DFT results

RPBE//r²SCAN+rVV10 predicts that the reaction HfH* + 3 F* → Hf vacancy + HfHF3(g) at a top Hf atom (originally bonded to already come out onto the surface, 6.3 Å from its site, and has 6 F) on fluorinated monoclinic HfO2(-111), with 18.3 F per nm² (in a rebuilt form of the surface, 1.31 nm² cell) (remark: not checked against measurements; the surface has many rebuilt forms, and lower ones may exist; the surface is metastable, as it has a lower form) has a desorption energy of the etch product of 0.22 eV.
rev-vdW-DF2//r²SCAN+rVV10 predicts that the reaction Al(acac)* + 2 F* → Al vacancy + AlF2(acac)(g) at a top Al atom (originally bonded to 5 F) on amorphous AlF3 (1.39 nm² cell) (remark: not checked against measurements; one site of one small amorphous model) has a desorption energy of the etch product of 3.03 eV.